DFT results

Calculations on a (001)-oriented Zn3Si2O7 surface (P21, monoclinic) with r2SCAN yield a surface energy γ of 0.87 J m-2. Calculations on a (010)-oriented marcasite-type OsTe2 surface with r2SCAN yield a surface energy γ of 1.15 J m-2. With r2SCAN, we obtain for a (011)-oriented MgNbB4 surface (Pmma, orthorhombic) a surface energy γ of 2.63 J m-2. With r2SCAN, we obtain for a (001)-oriented ErPd5As surface (P4/mmm, tetragonal) a surface energy γ of 1.20 J m-2. With r2SCAN, we obtain for a (10-11)-oriented Nd14Cu2P6S7 surface (P63/mmc, hexagonal) a surface energy γ of 1.49 J m-2. Calculations on a (210)-oriented TlBi surface (Pm-3m, cubic) with r2SCAN (remark: perhaps lowered by a distortion) yield a surface energy γ of 0.13 J m-2. Calculations on the (0001) surface of CdS2 (P63/mmc) with r2SCAN+D4 yield a surface energy γ of 0.14 J m-2. With r2SCAN, we obtain for a (352)-oriented PtS surface (P42/m, tetragonal) a surface energy γ of 1.11 J m-2. With r2SCAN, we obtain for a (20-1)-oriented Y3Cu3O8 surface (P21, monoclinic) a surface energy γ of 0.86 J m-2. With r2SCAN, we obtain for a (111)-oriented Cd2Te3O8 surface (C2/c, monoclinic) a surface energy γ of 0.38 J m-2. With r2SCAN+rVV10, we obtain for a (0001)-oriented Pt3Te4 surface (P-3m1, trigonal) a surface energy γ of 0.27 J m-2. With r2SCAN+rVV10, we obtain for a (112)-oriented tetragonal WO3 surface (P4/nmm, tetragonal) a surface energy γ of 0.65 J m-2. With r2SCAN+rVV10, we obtain for a (1-11)-oriented Ga2O2NCl5 surface (P-1, triclinic) a surface energy γ of 0.11 J m-2. With r2SCAN, we obtain for the (02-21) surface of RbHg3Cd3GeAs3S12 (R3) a surface energy γ of 0.38 J m-2. With r2SCAN+rVV10, we obtain for a (10-10)-oriented ZrNi2Be3 surface (P6/mmm, hexagonal) a surface energy γ of 2.61 J m-2. With r2SCAN, we obtain for a (111)-oriented Ti2TaGaH surface (P4/mmm, tetragonal) a surface energy γ of 1.88 J m-2. With r2SCAN+rVV10, we obtain for a (103)-oriented CdZnSn2As4 surface (I-4, tetragonal) a surface energy γ of 0.80 J m-2. Calculations on a (102)-oriented In4Bi3 surface (P21/m, monoclinic) with r2SCAN+rVV10 yield a surface energy γ of 0.51 J m-2. Calculations on a (001)-oriented Rb2MgGeTe4 surface (C2/c, monoclinic) with r2SCAN+rVV10 yield a surface energy γ of 0.22 J m-2. With r2SCAN+rVV10, we obtain for a (101)-oriented RbAgCdTe2 surface (Pnma, orthorhombic) a surface energy γ of 0.41 J m-2. Calculations on a (001)-oriented K2HgZn2SiTe6 surface (C2/c, monoclinic) with r2SCAN yield a surface energy γ of 0.17 J m-2. Calculations on a (0001)-oriented LaMg2Bi2 surface (P-3m1, trigonal) with r2SCAN+rVV10 yield a surface energy γ of 0.61 J m-2. With r2SCAN+rVV10, we obtain for a (100)-oriented Tl2MgSnTe4 surface (I-42m, tetragonal) a surface energy γ of 0.31 J m-2. Calculations on a (311)-oriented HfPdGe surface (F-43m, cubic) with r2SCAN (remark: may be polar) yield a surface energy γ of 2.03 J m-2. Calculations on a (001)-oriented K2Mn4FeAlO12 surface (C2/m, monoclinic) with r2SCAN+U yield a surface energy γ of 0.40 J m-2. With r2SCAN, we obtain for the (0001) surface of Mn2Ni8Ga4AlSi (R-3m) a surface energy γ of 1.42 J m-2. With r2SCAN, we obtain for a (111)-oriented Ba6CeO8 surface (Fm-3m, cubic) a surface energy γ of 0.70 J m-2. Calculations on a (10-10)-oriented Ni2Be2P surface (P3m1, trigonal) (spin-unpolarized) with r2SCAN yield a surface energy γ of 1.96 J m-2. Calculations on a (100)-oriented Sc3C4 surface (I4/m, tetragonal) with r2SCAN yield a surface energy γ of 1.80 J m-2. With r2SCAN, we obtain for a (001)-oriented Cd2SiAs4 surface (I-4, tetragonal) (remark: perhaps lowered by a distortion) a surface energy γ of 0.28 J m-2. Calculations on the (10-11) surface of Zr7NbMo (R3) with r2SCAN yield a surface energy γ of 1.69 J m-2. With r2SCAN, we obtain for a (100)-oriented Ac2Be2O5 surface (C2/c, monoclinic) a surface energy γ of 1.11 J m-2.